Al3Ni2 (#164), H at an interstitial site by RPBE (remark: not checked against measurements) → formation energy relative to the most stable H site in the extreme Ni-rich limit, where a native defect has zero formation energy 0.00 eV, formation energy relative to the most stable H site in the extreme Al-rich limit, where a native defect has zero formation energy 0.00 eV, defect formation energy relative to the lowest-energy H site, with chemical potentials halfway between their extremes 0.00 eV